Simulation summary

Formula  Space group  Case  Method  Remark  Result
YClBr2  C2/m  -  r²SCAN  -  ε_∞ (isotropic average) 2.940; long-wavelength index of refraction (isotropic average) 1.715
MgSc2HfO6  R3  -  LDA  -  ε_∞ (isotropic average) 4.422; long-wavelength index of refraction (isotropic average) 2.103; double refraction (n_e − n_o) -0.071
SrCa2PbTe4  P2/m  -  r²SCAN  -  ε_∞ (isotropic average) 7.289; long-wavelength index of refraction (isotropic average) 2.700
CsScTe2  P63/mmc  -  GGA-PBEsol  doubtful  ε_∞ (isotropic average) 8.537; directionally averaged lattice thermal conductivity κ_L at 300 K 1.915 W m-1 K-1; lattice thermal conductivity perpendicular to the c axis at 300 K 2.076 W m-1 K-1; c-axis phonon thermal conductivity κ_ph at T = 300 K 1.591 W m-1 K-1; isotropic average of the lattice thermal conductivity tensor at 300 K in the absence of isotopic disorder 1.925 W m-1 K-1; long-wavelength index of refraction (isotropic average) 2.922
Sr6Al4As5P3  P1  -  r²SCAN  -  ε_∞ (isotropic average) 7.706; long-wavelength index of refraction (isotropic average) 2.776
CsRbHgGeSe4  I222  -  r2SCAN+D3(BJ)-ATM  -  ε_∞ (isotropic average) 5.245; long-wavelength index of refraction (isotropic average) 2.290
LuZnPO  R-3m  -2.4% uniaxial strain along [1-100], other dimensions held  GGA-PBEsol  doubtful  ε_∞ (isotropic average) 8.874; long-wavelength index of refraction (isotropic average) 2.979
strontium stannate  C2/m  -  r2SCAN+D3(BJ)  -  ε_∞ (isotropic average) 3.576; long-wavelength index of refraction (isotropic average) 1.891
KGeF3  P21/m  -  r²SCAN  -  ε_∞ (isotropic average) 2.314; long-wavelength index of refraction (isotropic average) 1.521
CsRbHfBr6  I-4  -  r²SCAN  doubtful  ε_∞ (isotropic average) 3.148; long-wavelength index of refraction (isotropic average) 1.774
Ca4MgZnP2As2  Cm  -  r²SCAN  -  ε_∞ (isotropic average) 8.095; long-wavelength index of refraction (isotropic average) 2.845
LaBiO2Se  P21/m  -  r2SCAN+D3(BJ)  -  ε_∞ (isotropic average) 6.500; long-wavelength index of refraction (isotropic average) 2.550
Ba3SrTaNbO9  P3m1  -  r2SCAN+D3(BJ)-ATM  -  ε_∞ (isotropic average) 4.185; long-wavelength index of refraction (isotropic average) 2.046; double refraction (n_e − n_o) -0.063
NaInSe2  C2  lattice parameters set to NaInS2 values  GGA-PBEsol  doubtful  ε_∞ (isotropic average) 7.057; long-wavelength index of refraction (isotropic average) 2.657
CdHfF6  Fm-3m  -  GGA-PBEsol  -  ε_∞ (isotropic average) 2.123; long-wavelength index of refraction (isotropic average) 1.457; double refraction (n_e − n_o) 0.000
LaBiAl2O6  Imm2  -  r²SCAN  doubtful: the cells may differ in a second way, such as a distortion that only some of them made, so their differences needn't come from the stated change  ε_∞ (isotropic average) 4.958
NaLa2TaO6  R3  -  r²SCAN  -  ε_∞ (isotropic average) 4.157; long-wavelength index of refraction (isotropic average) 2.039; double refraction (n_e − n_o) -0.063
Cd2SnSe2S2  Fmm2  -  r²SCAN  -  ε_∞ (isotropic average) 5.750; long-wavelength index of refraction (isotropic average) 2.398
Sr3Lu4O9  R3  -  r2SCAN+D3(BJ)  -  ε_∞ (isotropic average) 3.739; long-wavelength index of refraction (isotropic average) 1.933; double refraction (n_e − n_o) 0.028
MgPb3S4  C2/m  -  GGA-PBEsol  doubtful  ε_∞ (isotropic average) 12.53; long-wavelength index of refraction (isotropic average) 3.540
Al2B3N5  I-4m2  at 2 GPa  SG4  -  ε_∞ (isotropic average) 4.828; long-wavelength index of refraction (isotropic average) 2.197; double refraction (n_e − n_o) -0.022
Mg2Cd2SSe3  P3m1  +1% biaxial strain in the (11-20) plane  GGA-PBEsol  doubtful  ε_∞ (isotropic average) 5.755; long-wavelength index of refraction (isotropic average) 2.399
Cd3Zn4S6Se  R3m  -  GGA-PBEsol  doubtful  ε_∞ (isotropic average) 6.481; long-wavelength index of refraction (isotropic average) 2.546
Cs2Ca2Br5Cl  Amm2  -  GGA-PBEsol  -  ε_∞ (isotropic average) 3.118; long-wavelength index of refraction (isotropic average) 1.766
BaSrSb2O4Cl2  Amm2  -  GGA-PBEsol  -  ε_∞ (isotropic average) 4.209; long-wavelength index of refraction (isotropic average) 2.052
CaPb3F8  Pm-3m  -  GGA-PBEsol  -  ε_∞ (isotropic average) 3.167; long-wavelength index of refraction (isotropic average) 1.780; double refraction (n_e − n_o) 0.000
Cs5HBr4  I4/m  -  r²SCAN  -  ε_∞ (isotropic average) 2.500; long-wavelength index of refraction (isotropic average) 1.581; double refraction (n_e − n_o) 0.000
Al3InPAsSb2  Amm2  -  r2SCAN+D3(BJ)  doubtful  ε_∞ (isotropic average) 9.833; long-wavelength index of refraction (isotropic average) 3.136
PbTa2O6  P4/mmm  -  LDA  -  ε_∞ (isotropic average) 6.054; long-wavelength index of refraction (isotropic average) 2.460; double refraction (n_e − n_o) -0.075
Sr2Ca4Te3Se3  C2/m  -  GGA-PBEsol  -  ε_∞ (isotropic average) 6.215; long-wavelength index of refraction (isotropic average) 2.493
sodium diselenide  P-1  -  r²SCAN  doubtful: two programs disagree under PBEsol  ε_∞ (isotropic average) 4.825; long-wavelength index of refraction (isotropic average) 2.197
KTlPb2Cl6  R3  -  LDA  doubtful  ε_∞ (isotropic average) 3.887; long-wavelength index of refraction (isotropic average) 1.972; double refraction (n_e − n_o) -0.036